DFT results

NiPtAgCuAl4 in Pmm2 by EAM (force field) => lowest zone-centre optic mode frequency (negative when imaginary) 83.09 cm^-1
cesium hexachlorotantalate in No. 216 by PET-OMat-S (machine-learned potential) => lowest zone-centre optic mode frequency (negative when imaginary) 26.92 cm^-1
AlCr$_{5}$ in No. 12 by PET-OMat-S (machine-learned potential) => lowest zone-centre optic mode frequency (negative when imaginary) 184.3 cm^-1
C20H12N4S4 in C2/c, at 3 GPa by rVV10 => lowest zone-centre optic mode frequency (negative when imaginary) 36.60 cm^-1
FeGe2 in C2/m by GGA-PBEsol => lowest zone-centre optic mode frequency (negative when imaginary) 113.8 cm^-1
CrTa$_{8}$ in No. 139 by MACE-MPA-0 (machine-learned potential) => lowest zone-centre optic mode frequency (negative when imaginary) 71.18 cm^-1
ZnAu$_{3}$La$_{4}$ in No. 25 by SevenNet-0 (machine-learned potential) => lowest zone-centre optic mode frequency (negative when imaginary) 21.11 cm^-1
Au4Pd4Ge in I4/mmm by MACE-MPA-0 (machine-learned potential) => lowest zone-centre optic mode frequency (negative when imaginary) 61.64 cm^-1
RbAg2TlSe2 in P-3m1 by PET-OMat-S (machine-learned potential) => lowest zone-centre optic mode frequency (negative when imaginary) 36.83 cm^-1
Al$_{3}$Ga$_{5}$NSb$_{7}$ in No. 25 by PET-OMAD-S (machine-learned potential) => lowest zone-centre optic mode frequency (negative when imaginary) -164.9 cm^-1
orthorhombic KCNS, uniaxial strain ∥ [100]: +3%, transverse dimensions constant by GGA-PBEsol => lowest zone-centre optic mode frequency (negative when imaginary) 57.86 cm^-1, average electronic part of the relative permittivity 2.895, isotropically averaged refractive index n(λ → ∞) 1.701; vs experiment: unstrained KCNS (Pbcm): refractive index = 1.66 (at 589 nm)
GaSr$_{2}$Se$_{4}$ in No. 14 by GGA-PBEsol => lowest zone-centre optic mode frequency (negative when imaginary) 24.18 cm^-1
In$_{2}$Fe$_{3}$Ti in No. 123 by PET-OMat-S (machine-learned potential) => lowest zone-centre optic mode frequency (negative when imaginary) 82.53 cm^-1
SnReS4 in Pmma by PET-OMat-S (machine-learned potential) => lowest zone-centre optic mode frequency (negative when imaginary) 34.71 cm^-1
carbon dioxide in No. 60 by vdW-DF3-opt2 => lowest zone-centre optic mode frequency (negative when imaginary) -34.98 cm^-1
C$_{10}$H$_{8}$Br$_{2}$Fe in No. 4, pressure: 1 GPa by PET-OMat-S+D3(BJ) (machine-learned potential) => lowest zone-centre optic mode frequency (negative when imaginary) 39.68 cm^-1
NiPdCs$_{2}$H$_{6}$ in No. 164 by MACE-MPA-0 (machine-learned potential) => lowest zone-centre optic mode frequency (negative when imaginary) 35.81 cm^-1
BaSb$_{5}$O$_{8}$ in No. 83 by GGA-PBEsol => lowest zone-centre optic mode frequency (negative when imaginary) -81.97 cm^-1
FeCrH in No. 51 by SevenNet-l3i5 (machine-learned potential) => lowest zone-centre optic mode frequency (negative when imaginary) 122.5 cm^-1
La3LuBiSb3 in Amm2 by PET-OMat-S (machine-learned potential) => lowest zone-centre optic mode frequency (negative when imaginary) 48.46 cm^-1
InPd$_{6}$ in No. 148 by PET-OMat-S (machine-learned potential) => lowest zone-centre optic mode frequency (negative when imaginary) 44.52 cm^-1
C$_{8}$H$_{5}$NiS$_{5}$ in No. 4 by r²SCAN+D3(BJ) => lowest zone-centre optic mode frequency (negative when imaginary) 23.09 cm^-1
IrSc$_{2}$ in No. 140 by PET-OMAD-S (machine-learned potential) => lowest zone-centre optic mode frequency (negative when imaginary) 101.4 cm^-1
LiIn2BiSe2 in I-4m2 by GGA-PBEsol => lowest zone-centre optic mode frequency (negative when imaginary) 22.59 cm^-1
Hg$_{3}$SeTe$_{2}$ in No. 119, pressure: 2 GPa by Stillinger-Weber (force field) => lowest zone-centre optic mode frequency (negative when imaginary) 45.31 cm^-1
ZnBa$_{2}$SeO$_{6}$ in No. 225 by MACE-MPA-0 (machine-learned potential) => lowest zone-centre optic mode frequency (negative when imaginary) 102.5 cm^-1
LaLuO3 in Imma by GGA-PBEsol => lowest zone-centre optic mode frequency (negative when imaginary) -60.42 cm^-1
Be$_{3}$Hg$_{2}$S$_{4}$Se in No. 119 by GGA-PBEsol => lowest zone-centre optic mode frequency (negative when imaginary) 25.90 cm^-1, average electronic part of the relative permittivity 7.428, isotropically averaged refractive index n(λ → ∞) 2.725
CuAg in No. 123 by EAM (force field) => lowest zone-centre optic mode frequency (negative when imaginary) 144.3 cm^-1
In$_{4}$AgCu$_{2}$ in No. 166 by MACE-MPA-0 (machine-learned potential) => lowest zone-centre optic mode frequency (negative when imaginary) 51.17 cm^-1
Pd$_{6}$Fe$_{5}$Ge in No. 71 by PET-OMat-S (machine-learned potential) => lowest zone-centre optic mode frequency (negative when imaginary) 73.85 cm^-1
AgPd$_{2}$Cr in No. 123 by rVV10 => lowest zone-centre optic mode frequency (negative when imaginary) 120.0 cm^-1